First-principles data

alpha-quartz SiO₂, Al(Si)-F(O) complex, lowest-energy configuration for each charge state by HSEsol (remark: not checked against measurements) => lowest principal value of the force dipole tensor at defect charge q = 0 (positive when it dilates the crystal) 0.5 eV, median of the three elastic dipole tensor eigenvalues for the defect with charge 0 (positive when the crystal tends to expand) 1.5 eV, largest principal value of the elastic dipole tensor in charge state 0 (positive for lattice expansion) 3.3 eV
4H-SiC (space group P63mc), B on Si's site next to Sc on Si's site, in its lowest form at each charge by r2SCAN (remark: the pair may not be bound; not checked against measurements) => P_min (q = -2, EF at VBM), lowest principal value of the elastic dipole tensor Pij (P > 0 for expansion) 4.6 eV, intermediate principal value of the force dipole tensor (elastic dipole, positive for dilation of the crystal) in the -2 charge state, EF at the valence band top 4.9 eV, most positive principal value of the elastic dipole tensor for charge state -2, Fermi level pinned at the VBM (positive for an expansive defect) 6.2 eV
m-HfO₂, La(Hf)-Hᵢ complex, lowest-energy configuration for each charge state by HSE06 (remark: not checked against measurements) => P_min (q = -2, EF at VBM), lowest principal value of the elastic dipole tensor Pij (P > 0 for expansion) 15.4 eV, intermediate principal value of the force dipole tensor (elastic dipole, positive for dilation of the crystal) in the -2 charge state, EF at the valence band top 18.1 eV, most positive principal value of the elastic dipole tensor for charge state -2, Fermi level pinned at the VBM (positive for an expansive defect) 27.3 eV